Crystal & Space group & System & Method & Remark & Result \\
\hline
Bi2MnSe4 & C2/m, #12 & - & PET-OMat-S (machine-learned potential) & - & volume 27.6 Å³ per atom \\
Cu4ClI3 & Cm, #8 & applied [001]–[010] shear of +3.6% & GGA-PBEsol & - & mean electron effective mass 0.18 electron masses \\
YScInN3 & P3m1 & - & PET-OMAD-S (machine-learned potential) & - & lowest optical phonon at the zone centre (negative if imaginary) 107.1 cm⁻¹ \\
B2 NiAl & Pm-3m & - & MACE-MPA-0 (machine-learned potential) & without LO-TO splitting & highest zone-center phonon frequency 275 cm⁻¹ \\